Calculated properties

1. TaSn2PtSe8 (P3m1), P substituting for Se (site 5 of 8), 1 in 32: mBEEF (remark: doubtful: it includes the strain energy of another functional's geometry) substitutional energy 0.95 eV
2. Y₂CI₂ (P-3m1), atomically thin sheet, 2 layers: optB86b-vdW electron affinity (EA) 4.76 eV
3. RhKCs₂Cl₆ (Fm-3m): MACE-MPA-0 (machine-learned potential) enthalpy of formation -1.59 eV per atom
4. In₄Ag₃Ba (P4/mmm), Cs atom occupying a Ba lattice site (CsBa), 1 in 4: r2SCAN meta-GGA substitutional energy 1.80 eV
5. Al₂Ni₃Ca (P6/mmm), Ba atom occupying a Ca lattice site (BaCa), 1 in 6: vdW-DF3-opt2 (remark: doubtful: it includes the strain energy of another functional's geometry) substitutional energy 1.15 eV
6. Al₃Rh₄Ti (P4/mmm), neutral Rh-site vacancy (VRh), 32-atom cell: r2SCAN+rVV10 electronic density of states near the Fermi level (within about 0.4 eV) 0.376 states/eV per atom
7. Ti2MoNi (P4/mmm), (110) surface, 8.7 Å film: HSE06 hybrid DFT (remark: doubtful: it includes the strain energy of another functional's geometry) E_surf 2.28 J/m2
8. Zn₅Co₂La(010) slab (Immm), 3.6 Å film: HSE06 hybrid DFT calculated bandgap 0.00 eV
9. AlCuCe (P-62m): rMS-RPBEl net magnetization 0.32 μB/atom
10. SnGe₄Si₉ (R3m), neutral H in an interstitial position (Hᵢ), 42-atom cell: HSE06 hybrid DFT electronic density of states near the Fermi level (within about 0.4 eV) 0.075 states/eV per atom
11. NiBaSe₂O₈ (R-3): r2SCAN meta-GGA largest on-site spin moment 1.714 μ_B
12. Rb₃Te₂Se (P3): DFT (PBEsol) largest normal-mode wavenumber at the simulation cell's Brillouin-zone center 201.0 cm-1
13. VTiCSi (Pmm2): DFT-LDA electronic density of states near the Fermi level (within about 0.4 eV) 0.664 states/eV per atom
14. Ra2ZnTeO6 (Fm-3m), neutral Li interstitial, 30-atom cell, from the pure elements: r2SCAN meta-GGA E_f 0.44 eV
15. B2 FeCo (Pm-3m): r2SCAN meta-GGA lattice parameter a 2.837 Å; vs measured: a = 2.857 Å (CsCl type)
16. RhTi₂(001) slab (I4/mmm), 19.4 Å film: r2SCAN meta-GGA vacuum work function 4.20 eV